Calculated properties

ScHfIr2(110) slab [P4/mmm, no. 123], film thickness 11.0 Å | r2SCAN+SOC (remark: doubtful: it includes the strain energy of another functional's geometry) | surface energy γ 1.96 J m-2
BaAuO2 [P63/mmc], S substituting for O, 1 in 16 | SevenNet-l3i5 (machine-learned potential) | substitution energy E_sub 1.48 eV
GaAl3As4 [Cm], neutral As vacancy (site 3 of 8), 32-atom cell, from the pure elements | r²SCAN | formation energy 4.28 eV
NaAgF2 [P6_3/mmc, no. 194], neutral silver vacancy defect (Vac(Ag)), 32-atom simulation cell | DD-r2SCANH (remark: doubtful) | theoretical largest spacing between adjacent energy levels near the Fermi level 3.197 eV
La2NiTiO6 [P21/c], (010) surface, 8.3 Å film | HSE06 | ⟨dNN⟩ 2.009 Å | vertical distance between the film's topmost and bottommost nuclei 7.517 Å | minimum interatomic distance 1.819 Å
chalcopyrite zinc tin arsenide [I-42d, no. 122], cobalt on the tin site (Co(Sn)), 1 of 10 replaced | r²SCAN | theoretical HOMO-LUMO gap 0.000 eV
Ga3Al2N2P3 [I-4m2, no. 119] | MACE-MPA-0 (machine-learned potential) (remark: without LO-TO splitting) | ω_max(Γ) 478 cm^-1
Ca2BiSbO6 [R-3, no. 148], arsenic on the antimony site (As(Sb)), 1 of 4 replaced | PBEsol | substitution energy E_sub 0.96 eV